First-principles data

We ran ωB97M-V/SMD//B3LYP-D4 with no outer waters on [Ru(CN)(H2O)5]2+ in water (octahedral, doublet, ligand bound by 1 C; ligand, in any protonation state: cyanide) and found that its Ru–C(ligand) Wiberg bond index is 0.76, its lowest Ru–OH2 Wiberg bond index is 0.19 and its largest Ru–O(water) Wiberg bond index is 0.41.